r2SCAN+rVV10 predicts that CrMgO₆PbZn (R3) has a hole mass (harmonic mean over directions) of 1.229 m_e.